Simulation summary

TiO2:Ge (α-PbO2 structure, 1 Ge_Ti in the 16-f.u. cell) (fully relaxed) was studied in r²SCAN+rVV10 (remark: this method missed its lab check; these methods wrongly put other TiO2 phases below rutile; the α-PbO2-type cell's phonons weren't tested), where its relative phase energy E − E(rutile) equals -22.5 meV per formula unit.

The O atom (of those within 4 Å) whose 1s level changes most at an O vacancy holding one H (charge -1; with two electrons trapped on metals) in amorphous InGaZnO4 of low density (4.75 g/cm³) was studied in HSE06 ΔSCF on r²SCAN geometries (remark: not checked against measurements; a learned potential made the glass; without the cell's charged background, about 0.2 eV higher per unit of positive charge; some sites may ionize in a larger cell; some sites aren't minima in HSE06; some sites include a lasting rearrangement of the glass; most sites are probably less stable than at charge +1), where its mean O 1s binding energy of 24 sites minus that of all O atoms in the defect-free film equals -0.70 eV, its Eb(O 1s, lowest of 24 sites) − Eb(O 1s, defect-free film mean) equals -1.50 eV, its Eb(O 1s, highest of 24 sites) − Eb(O 1s, defect-free film mean) equals 0.22 eV, its mean core-level binding-energy shift ΔEB of O 1s (3 sites bonded to 1 Ga and 2 Zn, zero at the O average of the defect-free film) equals -0.60 eV, its mean core-level binding-energy shift ΔEB of O 1s (3 sites bonded to 2 In and 1 Zn, zero at the O average of the defect-free film) equals -1.38 eV and its O 1s ⟨ΔEb⟩ over the 6 sites with bonds to 1 In, 1 Ga and 1 Zn (zero at the mean O binding energy of the film without defects) equals -0.67 eV.

Within PBEsol (partly with r²SCAN force constants) + T-matrix and Boltzmann transport, Bi_C in 4H-carborundum in P63mc (4H phase, 1×10²⁰ cm⁻³ defects on C h sites, charge state +1, without free-carrier scattering, orientationally averaged) (remark: the same calculation in r2SCAN missed its lab check on dopants that give free carriers; the defect's scattering is probably a little low; from a small supercell, whose images affect the defect strongly) is found to have a lattice thermal conductivity reduction at 300 K of 73 % and an extra thermal resistivity at T = 300 K of 6.2 m K/kW.

gaseous RhF5⁺ (quartet, cation of: rhodium pentafluoride) was studied in ωB97X-D3(BJ), where its net atomic charge of rhodium in the Hirshfeld scheme equals 1.22 e, its Hirshfeld q_min(F) equals -0.06 e, its maximum Hirshfeld partial charge among the F atoms equals 0.00 e, its Rh Hirshfeld spin population equals 1.60, its min. Hirshfeld spin on one F atom equals 0.14 and its maximum Hirshfeld spin population ρs(F) equals 0.32.

the Σ19 (32-50) twin boundary in WC-type MoP was studied in r²SCAN + Landauer transport (remark: this method missed its lab check on pure metals' clean boundaries), where its RA equals 2.68 fΩ m², its mean electron reflectivity equals 61.7 % and its Landauer G/A equals 0.2305 ×10¹⁵ S/m².

Within HSE06 on r²SCAN geometries, an In atom (bonded to 5 O; to 6 O without the defect; 2.52 Å from the defect) at an O vacancy (charge +2; the missing O was bonded to 2 In, 1 Ga and 1 Zn; nearest metals Ga at 2.1 Å, In at 2.4 Å, In at 2.5 Å, Zn at 2.7 Å and In at 3.0 Å) in non-crystalline In–Ga–Zn oxide with [In]:[Ga]:[Zn] = 4:2:3 (remark: such values missed their lab check, which had only other elements; a learned potential made the glass) is found to have a QCC C_Q for In-115 of -140 MHz.

Within LAK on r²SCAN geometries, an O atom (bonded to 1 Ga and 2 Zn; 3.30 Å from the defect) at interstitial H (charge +1; as a hydroxyl; nearest metals Ga at 2.4 Å, In at 2.7 Å, In at 2.7 Å, Ga at 3.0 Å and Zn at 3.3 Å) in non-crystalline In–Ga–Zn oxide with [In]:[Ga]:[Zn] = 1:3:2 (remark: such values missed their lab check; a learned potential made the glass) is found to have a ¹⁷O NMR quadrupolar coupling parameter C_Q of 4.97 MHz.

Within B2GP-PLYP-D3(BJ)//ωB97X-D3(BJ), electron ionization of gaseous NbF5(AsH3) with neutral loss of NbF5 to leave AsH3⁺ and 2 free electrons (remark: not checked against measurements) is found to have a 0 K thermochemical limit for the reaction of 10.13 eV.